Computed values

Formula  Case  Functional  Remark  Result
gas-phase reaction ZnMe(SH) → ZnMe + SH  -  ωB97M-V//PBE0-D3(BJ)  not checked against measurements  BDE at 298 K 363.3 kJ mol⁻¹; Gibbs free energy of reaction at 298 K and 1 bar 326 kJ mol⁻¹; Gibbs free energy of reaction at 500 K and 1 bar 300 kJ mol⁻¹; Gibbs free energy of reaction at 700 K and 1 bar 273 kJ mol⁻¹
gas-phase reaction Ni(CO)3(NCMe) → Ni(CO)3 + MeCN  NCMe: acetonitrile  CCSD(T)//PBE0-D3(BJ)  -  BDE at 298 K 74.6 kJ mol⁻¹
gas-phase reaction HfCp2I2 → HfCp2I + I  -  CCSD(T)//PBE0-D3(BJ)  not checked against measurements  BDE at 298 K 310.2 kJ mol⁻¹
gas-phase reaction SnCpCl3 → SnCl3 + Cp  -  CCSD(T)//PBE0-D3(BJ)  not checked against measurements  BDE at 298 K 229.6 kJ mol⁻¹
gas-phase reaction GeF(OH)3 → GeF(OH)2 + OH  -  ωB97M-V//PBE0-D3(BJ)  not checked against measurements  BDE at 298 K 429.1 kJ mol⁻¹; Gibbs free energy of reaction at 298 K and 1 bar 385 kJ mol⁻¹; Gibbs free energy of reaction at 500 K and 1 bar 354 kJ mol⁻¹; Gibbs free energy of reaction at 700 K and 1 bar 324 kJ mol⁻¹
gas-phase reaction PH2(NHtBu) → PH2 + NHtBu  -  ωB97M-V//PBE0-D3(BJ)  not checked against measurements  BDE at 298 K 306.6 kJ mol⁻¹; Gibbs free energy of reaction at 298 K and 1 bar 255 kJ mol⁻¹; Gibbs free energy of reaction at 500 K and 1 bar 219 kJ mol⁻¹; Gibbs free energy of reaction at 700 K and 1 bar 183 kJ mol⁻¹
the gas-phase reaction MnCp(CO)2(PF3) → MnCp(CO)(PF3) + CO  -  ωB97M-V//PBE0-D3(BJ)  this method missed its lab check; unsure, as CCSD(T) disagrees; a ground state's spin is unsure  BDE at 298 K 188.2 kJ mol⁻¹; Gibbs free energy of reaction at 298 K and 1 bar 134 kJ mol⁻¹; Gibbs free energy of reaction at 500 K and 1 bar 97 kJ mol⁻¹; Gibbs free energy of reaction at 700 K and 1 bar 61 kJ mol⁻¹
gas-phase reaction RuCp(dmpd) → RuCp + dmpd  dmpd: 2,4-dimethylpentadienyl  ωB97M(2)//PBE0-D3(BJ)  not checked against measurements; far from the other functionals  BDE at 298 K 557.6 kJ mol⁻¹
the gas-phase reaction AlF3(NHMe2) → AlF3 + HNMe2  -  PBE0-D3(BJ)  this method missed its lab check  BDE at 298 K 186.8 kJ mol⁻¹; entropy change of the reaction at 298 K and 1 bar 158 J/(mol K)
gas-phase reaction SnMe2(OMe)2 → SnMe2(OMe) + OMe  -  CCSD(T)//PBE0-D3(BJ)  not checked against measurements  BDE at 298 K 346.7 kJ mol⁻¹
gas-phase reaction SnMe3(O2CH) → SnMe3 + O2CH  -  PBE0-D3(BJ)  not checked against measurements  BDE at 298 K 389.9 kJ mol⁻¹; entropy change of the reaction at 298 K and 1 bar 170 J/(mol K)
gas-phase reaction BH2(NH2) → BH(NH2) + H  -  ωB97M-V//PBE0-D3(BJ)  not checked against measurements  BDE at 298 K 448.3 kJ mol⁻¹; Gibbs free energy of reaction at 298 K and 1 bar 412 kJ mol⁻¹; Gibbs free energy of reaction at 500 K and 1 bar 386 kJ mol⁻¹; Gibbs free energy of reaction at 700 K and 1 bar 360 kJ mol⁻¹